{"formula": "NbVO5", "sg": "Pmn21", "case": "(100) surface, 7.4 Å film", "xc": "DFT (PBE)", "mean distance to the nearest neighbour [Å]": 1.735, "distance between the film's outermost nuclei [Å]": 6.245, "shortest distance between two atoms [Å]": 1.606}
{"formula": "PtCoGeSi", "sg": "Pmc21, orthorhombic", "case": "(010)-oriented surface, d_slab = 12.1 Å", "xc": "r2SCAN meta-GGA", "mean distance to the nearest neighbour [Å]": 2.301, "distance between the film's outermost nuclei [Å]": 10.63, "shortest distance between two atoms [Å]": 2.255}
{"formula": "Zintl phase sodium thallide", "case": "(001)-oriented surface, d_slab = 13.4 Å", "xc": "DFT (PBE)", "mean distance to the nearest neighbour [Å]": 3.342, "distance between the film's outermost nuclei [Å]": 12.06, "shortest distance between two atoms [Å]": 3.309}
{"formula": "hcp silver", "case": "(0001)-oriented surface, d_slab = 12.1 Å", "xc": "DFT (PBE)", "mean distance to the nearest neighbour [Å]": 2.922, "distance between the film's outermost nuclei [Å]": 9.521, "shortest distance between two atoms [Å]": 2.920}
{"formula": "bcc Fe", "sg": "Im-3m", "case": "(001) surface, 8.5 Å film", "xc": "DFT (PBE)", "mean distance to the nearest neighbour [Å]": 2.456, "distance between the film's outermost nuclei [Å]": 7.186, "shortest distance between two atoms [Å]": 2.446}
{"formula": "WVSi4", "sg": "Cmmm, orthorhombic", "case": "(010)-oriented surface, d_slab = 15.6 Å", "xc": "r2SCAN meta-GGA", "mean distance to the nearest neighbour [Å]": 2.524, "distance between the film's outermost nuclei [Å]": 14.04, "shortest distance between two atoms [Å]": 2.470}
{"formula": "Pt2GeSi", "sg": "Pmn21, orthorhombic", "case": "(100)-oriented surface, d_slab = 7.3 Å", "xc": "DFT (PBEsol)", "mean distance to the nearest neighbour [Å]": 2.401, "distance between the film's outermost nuclei [Å]": 5.806, "shortest distance between two atoms [Å]": 2.339}
{"formula": "Ga8Se7S", "sg": "Cm, monoclinic", "case": "2D slab, 1 ML", "xc": "PBE+D3(BJ)", "mean distance to the nearest neighbour [Å]": 2.446, "height between the outermost atoms [Å]": 4.859, "lattice constant a [Å]": 7.513}
{"formula": "orthorhombic PtSi", "sg": "Pnma", "case": "(010) surface, 9.0 Å film", "xc": "DFT (PBEsol)", "mean distance to the nearest neighbour [Å]": 2.378, "distance between the film's outermost nuclei [Å]": 7.173, "shortest distance between two atoms [Å]": 2.337}
{"formula": "ZnMgO2", "sg": "R3m, rhombohedral", "case": "(11-20)-oriented surface, d_slab = 4.9 Å", "xc": "DFT (PBE)", "mean distance to the nearest neighbour [Å]": 1.904, "distance between the film's outermost nuclei [Å]": 3.270, "shortest distance between two atoms [Å]": 1.862}
{"formula": "CdHgZnTe3", "sg": "Imm2", "case": "(010) surface, 9.0 Å film", "xc": "DFT (PBEsol)", "mean distance to the nearest neighbour [Å]": 2.683, "distance between the film's outermost nuclei [Å]": 7.256, "shortest distance between two atoms [Å]": 2.582}
{"formula": "CuAl", "case": "slab cut parallel to the (110) plane, ~8 Å thick, outermost Al replaced by Ni", "xc": "DFT (PBEsol)", "mean distance to the nearest neighbour [Å]": 2.415, "height between the outermost atoms [Å]": 5.622, "distance from a replaced site to the nearest atom of the rest of the film [Å]": 2.421}
{"formula": "germanium telluride", "case": "slab cut parallel to the (11-20) plane, ~13 Å thick, outermost Ge replaced by Cd", "xc": "DFT (PBE)", "mean distance to the nearest neighbour [Å]": 2.794, "height between the outermost atoms [Å]": 11.38, "distance from a replaced site to the nearest atom of the rest of the film [Å]": 2.781}
{"formula": "AgAlSSe", "sg": "Cc", "case": "(010) surface, 12.2 Å film", "xc": "DFT (PBEsol)", "mean distance to the nearest neighbour [Å]": 2.349, "distance between the film's outermost nuclei [Å]": 11.35, "shortest distance between two atoms [Å]": 2.245}
{"formula": "rock-salt AgCl", "sg": "Fm-3m", "case": "(001) surface, 5.4 Å film", "xc": "r2SCAN meta-GGA", "mean distance to the nearest neighbour [Å]": 2.710, "distance between the film's outermost nuclei [Å]": 3.037, "shortest distance between two atoms [Å]": 2.710}
{"formula": "SnTiS4", "sg": "Imma, orthorhombic", "case": "(110)-oriented surface, d_slab = 10.0 Å", "xc": "DFT (PBEsol)", "mean distance to the nearest neighbour [Å]": 2.376, "distance between the film's outermost nuclei [Å]": 8.309, "shortest distance between two atoms [Å]": 2.278}
{"formula": "MnFeNi2", "sg": "Pmmm", "case": "(110) surface, 4.0 Å film", "xc": "DFT (PBEsol)", "remark": "not the ground state", "mean distance to the nearest neighbour [Å]": 2.360, "distance between the film's outermost nuclei [Å]": 2.524, "shortest distance between two atoms [Å]": 2.329}
{"formula": "InGa2As2Bi", "sg": "P3m1, trigonal", "case": "(11-20)-oriented surface, d_slab = 4.3 Å", "xc": "DFT (PBE)", "mean distance to the nearest neighbour [Å]": 2.547, "distance between the film's outermost nuclei [Å]": 3.424, "shortest distance between two atoms [Å]": 2.445}
{"formula": "W4Nb", "sg": "Fmmm, orthorhombic", "case": "(010)-oriented surface, d_slab = 9.0 Å", "xc": "DFT (PBEsol)", "mean distance to the nearest neighbour [Å]": 2.692, "distance between the film's outermost nuclei [Å]": 6.832, "shortest distance between two atoms [Å]": 2.666}
{"formula": "Al4CuPt", "sg": "I422, tetragonal", "case": "(100)-oriented surface, d_slab = 12.3 Å", "xc": "DFT (PBE)", "mean distance to the nearest neighbour [Å]": 2.531, "distance between the film's outermost nuclei [Å]": 10.76, "shortest distance between two atoms [Å]": 2.478}
{"formula": "Ni2GeNb", "sg": "Pmmn, orthorhombic", "case": "(100)-oriented surface, d_slab = 6.0 Å", "xc": "DFT (PBE)", "mean distance to the nearest neighbour [Å]": 2.457, "distance between the film's outermost nuclei [Å]": 4.536, "shortest distance between two atoms [Å]": 2.385}
{"formula": "NbTa2C3", "sg": "Immm, orthorhombic", "case": "(001)-oriented surface, d_slab = 18.9 Å", "xc": "DFT (PBEsol)", "mean distance to the nearest neighbour [Å]": 2.187, "distance between the film's outermost nuclei [Å]": 17.34, "shortest distance between two atoms [Å]": 2.086}
{"formula": "scheelite-type BaWO4", "sg": "I41/a", "case": "(001) surface, 9.7 Å film", "xc": "DFT (PBE)", "mean distance to the nearest neighbour [Å]": 1.964, "distance between the film's outermost nuclei [Å]": 8.322, "shortest distance between two atoms [Å]": 1.789}
{"formula": "lanthanum yttrium oxide", "sg": "P21/m, monoclinic", "case": "(010)-oriented surface, d_slab = 3.7 Å", "xc": "DFT-LDA", "mean distance to the nearest neighbour [Å]": 2.162, "distance between the film's outermost nuclei [Å]": 2.351, "shortest distance between two atoms [Å]": 2.089}
{"formula": "hafnium titanate", "sg": "P21212, orthorhombic", "case": "(010)-oriented surface, d_slab = 5.1 Å", "xc": "DFT (PBEsol)", "mean distance to the nearest neighbour [Å]": 1.858, "distance between the film's outermost nuclei [Å]": 4.089, "shortest distance between two atoms [Å]": 1.793}
{"formula": "Hg4ZnSe5", "sg": "R3m", "case": "(11-20) surface, 4.4 Å film", "xc": "DFT (PBE)", "mean distance to the nearest neighbour [Å]": 2.556, "distance between the film's outermost nuclei [Å]": 2.710, "shortest distance between two atoms [Å]": 2.401}
{"formula": "PbSi2Ge3", "sg": "Imm2, orthorhombic", "case": "(010)-oriented surface, d_slab = 6.1 Å", "xc": "DFT (PBEsol)", "mean distance to the nearest neighbour [Å]": 2.474, "distance between the film's outermost nuclei [Å]": 5.128, "shortest distance between two atoms [Å]": 2.368}
{"formula": "AlCrNbC", "sg": "P-6m2, hexagonal", "case": "(11-20)-oriented surface, d_slab = 4.5 Å", "xc": "DFT (PBEsol)", "mean distance to the nearest neighbour [Å]": 2.140, "distance between the film's outermost nuclei [Å]": 2.934, "shortest distance between two atoms [Å]": 1.900}
{"formula": "LaLuTe6", "sg": "Amm2, orthorhombic", "case": "2D slab, 1 ML", "xc": "PBE+D3(BJ)", "mean distance to the nearest neighbour [Å]": 3.113, "height between the outermost atoms [Å]": 9.197, "lattice constant a [Å]": 4.327}
{"formula": "L10 PdPt", "sg": "P4/mmm", "case": "(101) surface, 9.1 Å film", "xc": "DFT (PBE)", "mean distance to the nearest neighbour [Å]": 2.753, "distance between the film's outermost nuclei [Å]": 6.931, "shortest distance between two atoms [Å]": 2.731}
{"formula": "ZnTi2", "case": "slab cut parallel to the (001) plane, ~11 Å thick, outermost Ti replaced by Zr", "xc": "DFT (PBEsol)", "mean distance to the nearest neighbour [Å]": 2.773, "height between the outermost atoms [Å]": 9.143, "distance from a replaced site to the nearest atom of the rest of the film [Å]": 2.825}
{"formula": "BeHg2Zn", "sg": "P21", "case": "(001) surface, 6.3 Å film", "xc": "DFT (PBEsol)", "mean distance to the nearest neighbour [Å]": 2.396, "distance between the film's outermost nuclei [Å]": 4.552, "shortest distance between two atoms [Å]": 2.365}